DFT results

1. V3Fe3Sn4 in Cm: r2SCAN meta-GGA (remark: the magnetic order is undecided) magnetic moment 0.28 μB per atom
2. bismuth(III) phosphate in Pnma, (1 1 0) surface: r2SCAN meta-GGA surface energy γ 0.66 J/m²
3. BaSrTiF6 in Pc: r2SCAN+U formation energy per atom -3.88 eV atom⁻¹
4. niobium monoselenide in P4/nmm: r2SCAN+rVV10 atomic volume 19.2 Å³/atom